| compound | system | method | remark | piezoelectric constant e33 [C/m²] | piezoelectric constant e31 [C/m²] | piezoelectric constant e15 [C/m²] | piezoelectric constant e31,f of a clamped film [C/m²] |
|---|---|---|---|---|---|---|---|
| wurtzite GaN co-doped with Ca (16.7% of cation sites) and Sn (16.7% of cation sites) | zero stress, one Ga$_{32}$Ca$_{8}$Sn$_{8}$N$_{48}$ special quasirandom structure (SQS), single-domain | LDA | not checked against measurements; the gap is narrow, which makes responses unsure | 1.17 | -0.54 | -0.37 | -1.00 |
| B-doped wurtzite AlN with B on 2.08% of cation sites | zero stress, one Al$_{47}$BN$_{48}$ special quasirandom structure (SQS), single-domain | LDA | not checked against measurements | 1.64 | -0.66 | -0.35 | -1.15 |
| wurtzite ZnO with Li on 4.17% of the cation sites and B on 4.17% of the cation sites | stress-free, one quasi-random Zn44Li2B2O48 cell, single domain | r²SCAN+rVV10 | not checked against measurements | 1.28 | -0.64 | -0.51 | -1.29 |
| Mg-doped wurtzite ZnO with Mg on 66.7% of cation sites | (0001) film, ε$_{xx}$ = ε$_{yy}$ = +2%, single SQS cell (Mg$_{32}$Zn$_{16}$O$_{48}$), single ferroelectric domain | PBEsol | not checked against measurements | 2.24 | -0.65 | -0.33 | -2.97 |